HSE gives an O interstitial near the HfO2/GaN(0001) interface (3.3 Å into the GaN from interface 1, the Ga face, (0001), of GaN against HfO2, bonded to 4 Ga at charge +2, bonded to 2 Ga + 1 N at charge 0) (remark: one site in one model; includes a wider rearrangement of the stack; the defect moves or rebonds away from this site; this method missed its lab check) a +1/0 CTL referenced to the VBM of amorphous HfO2 of 2.55 eV and a (+1/0) charge transition level below the CBM of amorphous HfO2 of 3.00 eV.
HSE gives Al_Hf defect near the interface between amorphous HfO2 and the amorphous Al2O3 beneath it (within a-HfO2, 5.5 Å beyond interface 2, first shell of 6 O) (remark: one site in one model; a metastable level; the glass itself may hold the carrier; this method missed its lab check) a 0/-1 CTL referenced to the VBM of amorphous HfO2 of 0.81 eV, a (0/-1) charge transition level below the CBM of amorphous HfO2 of 4.74 eV, a 0/-1 CTL referenced to the VBM of amorphous Al2O3 of 0.55 eV and a (0/-1) charge transition level below the CBM of amorphous Al2O3 of 4.89 eV.
HSE gives an O vacancy with added 2 H near the interface of amorphous HfO2 on amorphous SiO2 (1.5 Å into the amorphous SiO2 from interface 1) (remark: one site in one model; a metastable level; this method missed its lab check) a +2/+1 CTL referenced to the VBM of amorphous HfO2 of 4.25 eV.